Q: What does HSE06+D3(BJ)//r2SCAN+rVV10 give for a 4-atom Bi cluster on monolayer WSe2 (lowest form found, unreacted with the surface) (remark: the same calculation in r2SCAN+rVV10 missed its lab check)?
A: The cluster binding energy per atom vs. separated adatoms on the surface (positive = bound) is 1.86 eV, the binding energy per atom relative to free atoms (positive = bound) is 2.41 eV and the energy to split into supported clusters of 2 and 2 atoms is 3.22 eV.